| formula | symmetry | system | theory | remark | result |
|---|---|---|---|---|---|
| ordered Hf0.5Zr0.5O2 | Pc, monoclinic | Ga-on-Hf substitution paired with a N-on-O substitution, polar orthorhombic phase, Hf and Zr in alternate (001) planes, charge +1, at a 3-fold site of O, C1 symmetry, local vibrational mode: the only one, mainly a stretch of O-N | DFT (r2SCAN) | its lab check passed, but had no case like this | harmonic wavenumber 996 cm-1; harmonic wavenumber (¹⁵N in place of ¹⁴N at the defect's N) 979 cm-1; harmonic wavenumber (¹⁸O in place of ¹⁶O at an O 1.39 Å from the defect's N) 968 cm-1 |
| amorphous InGaZnO4 surface carrying 6.9 × 10¹⁴ OH/cm² | - | band of the bend of OH bonded to Ga (the higher in wavenumber of 2 such; one mode per cell) at the reacting site before the step O-H* + HfCl4 → O-HfCl3* + HCl, lateral cell size 1.2 nm² | rev-vdW-DF2 | such values missed their lab check in r2SCAN+rVV10; one small patch, and a learned potential made the glass | harmonic wavenumber 872 cm-1 |
| α-cristobalite SiO2(101) with 4.9 single silanols per nm² | - | band of the Si-O stretch of OH bonded to Si (mixed with the bend of OH bonded to Si; motion of the slab's own bonds; 6 modes per cell) at the reacting site after the step Hf-O-H* + TiCl4 → Hf-O-TiCl3* + HCl (earlier: HfCl4 binds at O-H and loses Cl as HCl, then H2O replaces the grafted group's Cl with OH, releasing HCl (three times)), 1.6 nm² cell | r2SCAN+rVV10 | such values missed their lab check in r2SCAN+rVV10; the product may have lower forms | harmonic wavenumber (intensity-weighted mean) 945 cm-1; harmonic wavenumber with D in place of H 921 cm-1 |
| clean Ir(111) | - | band of the C-H stretch of CH2 bonded to C and Ir (the lower in wavenumber of 2 such; one mode per cell) at the reacting site after the step ZnEt* → Zn* + Et* (earlier: ZnEt2 dissociates at its bond to Et), lateral cell size 1.0 nm² | DFT (PBEsol) | such values missed their lab check in r2SCAN+rVV10; the product may have lower forms | harmonic wavenumber 2827 cm-1 |
| HfSiO4 | I41/amd | N on O's site next to a vacancy of O, charge +2, Cs symmetry, local vibrational mode: the only one, mainly a stretch of Si-N, in a phonon gap | HSE06 at r2SCAN's lattice | its lab check passed, but had no case like this | harmonic wavenumber 813 cm-1 |
| GaAs(110) fully covered with Ga–OH and As–H groups (one adsorbate per top-layer Ga or As) | - | band of the rock of CH3 bonded to Si (the 3rd highest in wavenumber of 3 such; one mode per cell) at the reacting site after the step O-H* + SiMe3(NMe2) → O-SiMe3* + HNMe2, lateral cell size 1.4 nm² | rev-vdW-DF2 | the product may have lower forms | harmonic wavenumber 659 cm-1 |
| bare Mo(110) | - | band of the C-C stretch of CH3 bonded to C (2 modes per cell) at the reacting site after the step ZnEt2 → ZnEt* + Et*, 1.1 nm² cell | DFT (PBEsol) | such values missed their lab check in r2SCAN+rVV10; the product may have lower forms | harmonic wavenumber (intensity-weighted mean) 999 cm-1 |
| NH2/NH-terminated β-Si3N4(0001) (6.0 NH2 nm⁻², 6.0 NH nm⁻²) | - | band of the antisymmetric C-H stretch of CH3 bonded to C (4 modes per cell) at the reacting site after the step Ru(dmbd)(CO)3 → Ru(dmbd)(CO)2* + CO (dmbd = 2,3-dimethylbutadiene), lateral cell size 1.5 nm² | r2SCAN+rVV10 | such values missed their lab check in r2SCAN+rVV10; the product may have lower forms | harmonic wavenumber (intensity-weighted mean) 3089 cm-1; anharmonic wavenumber (Morse estimate) 2961 cm-1; harmonic wavenumber with D in place of H 2285 cm-1 |
| zinc-blende indium(III) phosphide | - | P-on-In antisite defect paired with a Sn-on-In substitution, charge +1, Cs symmetry, local vibrational mode: the 2nd highest of 11 | RPBE at r2SCAN's lattice | - | harmonic wavenumber (64-site cell, one k-point) 397 cm-1 |
| pristine Si(001)(2×1) | - | band of the Si-Cl stretch of Cl bonded to Si (one mode per cell) at the reacting site after the step SiH3Cl(g) → SiH2Cl* + H* (at the two atoms of one dimer (bare Si and bare Ge)), lateral cell size 2.4 nm² | DFT (PBEsol) | the product may have lower forms | harmonic wavenumber 510 cm-1 |
| AlN(10-10) fully covered with Al–NH2 and N–H groups (one adsorbate per top-layer Al or N) | - | band of the less bonded N-H stretch of hydrogen-bonded NH2 bonded to Al (one mode per cell) at the reacting site after the step N-H* + HfCl4 → N-HfCl3* + HCl, lateral cell size 0.9 nm² | HSE06-D3(BJ) | the product may have lower forms | harmonic wavenumber 3621 cm-1 |
| bare Ru(0001) | - | band of the rock of CH3 bonded to N (mixed with the antisymmetric N-C stretch of CH3 bonded to N; the 3rd highest in wavenumber of 3 such; 2 modes per cell) at the reacting site before the step NMe2* → NMe* + CH3* (earlier: NMe2 is adsorbed alone), 1.0 nm² cell | rev-vdW-DF2 | such values missed their lab check in r2SCAN+rVV10 | harmonic wavenumber (intensity-weighted mean) 1021 cm-1 |
| clean W(110) | - | band of the antisymmetric deformation of CH3 bonded to C (2 modes per cell) at the reacting site after the step EtSH → SEt* + H* (EtSH dissociates at a bond to H), lateral cell size 1.1 nm² | r2SCAN+rVV10 | such values missed their lab check in r2SCAN+rVV10; the product may have lower forms | harmonic wavenumber (intensity-weighted mean) 1478 cm-1; harmonic wavenumber with D in place of H 1069 cm-1 |
| monoclinic zirconium dioxide | - | C-on-O substitution paired with a N-on-O substitution, charge +3, at a 3-fold site of O, C1 symmetry, local vibrational mode: the only one, mainly a stretch of N-C | HSE06 at r2SCAN's lattice | its lab check passed, but had no case like this | harmonic wavenumber 2151 cm-1 |
| clean Al(111) | - | band of the antisymmetric C-H stretch of CH3 bonded to N (4 modes per cell) at the reacting site before the step SiMe3* → SiMe2* + Me* (earlier: SiMe3(NMe2) dissociates at its bond to NMe2), lateral cell size 1.1 nm² | DFT (PBEsol) | such values missed their lab check in r2SCAN+rVV10 | harmonic wavenumber (intensity-weighted mean) 2962 cm-1 |
| 4H-silicon carbide | - | vanadium-on-Si substitution paired with a C self-interstitial, 4H polytype, charge 0, Cs symmetry, local vibrational mode: the 3rd highest of 3, mostly of atoms other than the defect's C, in a phonon gap | PBEsol at r2SCAN's lattice | its lab check passed, but had no case like this | harmonic wavenumber 654 cm-1 |
| Ge(100)-(2×1), with one SH and one H on each dimer, and every SH on the same side of the row | - | band of the Ge-H stretch of GeH bonded to three Ge (4 modes per cell) at the reacting site after the step S-H* + HfCl4 → S-HfCl3* + HCl, 1.3 nm² cell | r2SCAN+rVV10 | the product may have lower forms | harmonic wavenumber (intensity-weighted mean) 2103 cm-1; anharmonic wavenumber (Morse estimate) 2023 cm-1; harmonic wavenumber with D in place of H 1497 cm-1 |
| alpha-quartz germania | P3_121, trigonal | P-on-Ge substitution paired with a Ge vacancy, charge -1, C1 symmetry, local vibrational mode: the 3rd highest of 6 found about its light atoms, in a phonon gap | DFT (r2SCAN) | its lab check passed, but had no case like this; further local modes may be missing | harmonic wavenumber 680 cm-1 |
| OH-covered monoclinic HfO2(-111) (2.3 terminal OH nm⁻², 2.3 bridging OH nm⁻²) | - | band of the umbrella of CH3 bonded to C (2 modes per cell) at the reacting site after the step O-H* + AlEt3 → O-AlEt2* + C2H6, lateral cell size 1.3 nm² | r2SCAN+rVV10 | such values missed their lab check in r2SCAN+rVV10; the product may have lower forms | harmonic wavenumber (intensity-weighted mean) 1375 cm-1 |
| sinoite (disilicon dinitride oxide) | - | P-on-Si substitution paired with a P-on-Si substitution, charge -2, C1 symmetry, local vibrational mode: the 2nd highest of 2, mostly of atoms other than the defect's P, in a phonon gap | HSE06 at r2SCAN's lattice | its lab check passed, but had no case like this | harmonic wavenumber 830 cm-1 |
| anatase (titania) | - | Al-on-Ti substitution paired with a N-on-O substitution, charge +4, C1 symmetry, local vibrational mode: the highest of 4 | PBEsol at r2SCAN's lattice | its lab check passed, but had no case like this; the structure may be metastable in r2SCAN | harmonic wavenumber 1300 cm-1 |
| 2H-molybdenum disulphide | - | C-on-S substitution paired with a Re-on-Mo substitution, 2H polytype, at the measured lattice, charge -1, Cs symmetry, local vibrational mode: the highest of 3, mainly a stretch of Re-C | DFT (PBEsol) | - | harmonic wavenumber 632 cm-1 |
| clean Rh(111) | - | band of the symmetric C-H stretch of CH2 bonded to C and Zn (mixed with the antisymmetric C-H stretch of CH3 bonded to C; one mode per cell) at the reacting site after the step ZnEt2 → ZnEt* + Et*, lateral cell size 1.0 nm² | r2SCAN+rVV10 | such values missed their lab check in r2SCAN+rVV10; the product may have lower forms | harmonic wavenumber 3014 cm-1; anharmonic wavenumber (Morse estimate) 2883 cm-1; harmonic wavenumber with D in place of H 2190 cm-1 |